Calculated properties

According to LAK + Boltzmann transport with a constant relaxation time, CaHgPb (P63/mmc) (r2SCAN structure) (remark: the same calculation in r2SCAN missed its lab check on Hall coefficients for a constant mean free path) has an ordinary weak-field Hall coefficient at 295 K (negative if electron-like) (field along a) of -4.88 ×10⁻¹⁰ m³/C, an ordinary weak-field Hall coefficient at 295 K (negative if electron-like) (field along c) of -6.65 ×10⁻¹⁰ m³/C and an ordinary weak-field Hall coefficient at 295 K (negative if electron-like) (averaged over directions) of -5.46 ×10⁻¹⁰ m³/C.
According to r2SCAN+rVV10, Ir grown pseudomorphically on Pd(110) (2 monolayers) (remark: the slab's magnetism may be an artefact) has a work function of 5.25 eV, a shortest distance from the first layer to substrate Pd of 2.89 Å, a Bader charge per atom of the first layer of -0.02 e, a magnitude of the top layer's Hirshfeld spin moment per atom of 0.31 μB and a top layer's d-band centre relative to the Fermi level of -2.32 eV.
At the transition-state theory on rev-vdW-DF2//r2SCAN+rVV10 level, the reaction OH* + MeSH → SMe* + H2O (MeSH = methanethiol) on amorphous SiO2 surface with an OH density of 4.1 nm⁻² (1.45 nm² cell, gas at 10 Pa) (remark: this method missed its lab check on sticking probabilities; one patch of a glass that a learned potential made; the adsorbed and transition states count from slightly different forms of the surface; the reference surface relaxed to a lower form; the slab has a lower form) shows a Arrhenius activation energy of the reaction from the adsorbed state (250 °C) of 1.62 eV and a log10 of the rate constant of the reaction from the adsorbed state in s⁻¹ (250 °C) of -4.8.
According to RPBE, a Si dangling bond (backed by two N and one O) near the interface of Si4O5N2 on Si(001) (1.9 Å into the amorphous Si4O5N2 from interface 1, total charge 0, reaction: Si-H + H′2 → Si-H′ + HH′) (remark: one path at one site in one model; not checked against measurements) has a forward barrier of 2.71 eV, a reverse barrier of 2.78 eV and a reaction energy (final less initial state) of -0.07 eV.